r2SCAN gives a 2D sheet of MoSe8Sn3 (remark: not the ground state) a magnetic moment of 0.1 μB/atom.
HSE06 gives tetragonal Au2Co2HfZn2Zr (P-4m2) a theoretical band gap of 0.0 eV.
PBEsol predicts that orthorhombic CMn2 (Pnnm) has a volume of 9 Å³/atom.
PBEsol+DMFT predicts that monoclinic Nb3SSe7Ti (Pm) has a largest lasting moment of a d shell in the paramagnet of 0.316 μB, a largest instantaneous moment of a d shell of 1.709 μB and a mass enhancement of the quasiparticles of 1.202.
MS-PBEl predicts that monoclinic Ta2TiW5 (Pm) has a theoretical band gap of 0.0 eV.
PBEsol gives KB3S5 (P1) a volume of 20 Å³/atom.
PBEsol gives rhombohedral Fe8Hf3Ti (R3m) (remark: doubtful) a density of states within about 0.4 eV of the Fermi level of 0.962 states/eV per atom, a spin polarisation near the Fermi level of -11.71 %, a shear modulus (Hill average) of 85.77 GPa, a Young's modulus (Hill average) of 222.8 GPa, an elastic constant C11 of 308.3 GPa and an elastic constant C12 of 129.0 GPa.
PET-MAD-S 1.6 (machine-learned potential) gives tetragonal AgCuF2Pb2S2 (P-4m2) a volume of 18 Å³/atom.
LDA gives tetragonal Pd3Sc4Zn (P4/mmm) (remark: doubtful) a density of states within about 0.2 eV of the Fermi level of 0.703 states/eV per atom.
AM05 predicts that orthorhombic Co2GePtSi (Amm2) has a magnetic moment of 0.0 μB/atom.
r2SCAN gives monoclinic GeSi2Sn (P2/m) a shortest distance from Ge to its first shell of neighbours of 2.421 Å and a longest distance from Ge to its first shell of neighbours of 2.561 Å.
HSE06 gives orthorhombic AlF5Sn (Immm) an onset of strong absorption (10 per μm) of 5.307 eV, a reflectance at 589 nm of 5.185 %, a refractive index at 589 nm of 1.590, an extinction coefficient at 589 nm of 0.000, a refractive index at 193 nm of 1.766 and an extinction coefficient at 193 nm of 0.602.
SCAN+rVV10 gives trigonal MoS4Se4V3 (P3m1) a magnetic moment of 0.2 μB/atom.
r2SCAN gives orthorhombic Mn2SnW3 (Cmmm) a density of 13.48 g/cm³, a mean distance to the nearest neighbour of 2.705 Å, a lattice constant a of 4.305 Å, a lattice constant b of 10.02 Å, a lattice constant c of 4.455 Å and a mean distance from the Mn site to its 14 nearest neighbours of 2.932 Å.
PBEsol gives cubic AlCoRh (F-43m) a magnetic moment of 0.7 μB/atom.
HISS+SOC predicts that Nb (Im-3m) (+1.6% biaxial strain in the (110) plane) has a theoretical band gap of 0.0 eV. In the lab, unstrained Nb (Im-3m) shows a band gap of 0 eV (a metal, no gap).
HISS gives trigonal Ni2PtRu6 (P-3m1) (pressure: 6 GPa) a volume of 13 Å³/atom.
BLYP gives L12 Ni3Sn (Pm-3m) a density of states within about 0.2 eV of the Fermi level of 0.674 states/eV per atom and a mean Fermi velocity of 1.499 10⁵ m/s.
BEEF-vdW gives tetragonal AuNi4Pt5 (P4/mmm) (remark: doubtful: it includes the strain energy of another functional's geometry) a formation energy of 0.0 eV/atom.
HSE06+D3 predicts that monoclinic C2Cl4 (P2_1/c) (pressure: 2 GPa) (remark: doubtful: two programs disagree under rev-vdW-DF2) has an electron effective mass of 2.03 m_e.
r2SCAN gives triclinic Cd6MgS2Te8Zn3 (P1) a theoretical smallest direct gap of 1.186 eV.
r2SCAN gives Sr2CdSeO6 (Fm-3m) a shear modulus (Hill average) of 63.91 GPa, a Young's modulus (Hill average) of 166.4 GPa, an elastic constant C11 of 256.2 GPa, an elastic constant C12 of 82.02 GPa and an elastic constant C44 of 51.85 GPa.
BEEF-vdW predicts that tetragonal FePt9V2 (P4/mmm) has a volume of 15 Å³/atom.
PBEsol gives rhombohedral CdHg2MgSe4 (R3m) (R3m atomic arrangement with 10% mixed pairs) an energy relative to the R3m order with 20% unlike pairs of -0.767 meV/atom.